Computed values

| formula | method | result |
|---|---|---|
| 1L-HfSeS/1L-PdSe2 | HSE06 with r²SCAN's spin-orbit shift | theoretical bandgap of PdSe2 2.25 eV; theoretical bandgap of HfSeS 1.41 eV |
| β-Ga1.75In0.25O3/β-Ga0.75Al1.25O3 heterostructure (substrate: β-Ga2O3(010)) | a dielectric-dependent hybrid + spin-orbit coupling | Ec(β-Ga0.75Al1.25O3) - Ec(β-Ga1.75In0.25O3) 1.49 eV; theoretical bandgap of β-Ga1.75In0.25O3 4.85 eV; theoretical bandgap of β-Ga0.75Al1.25O3 6.37 eV |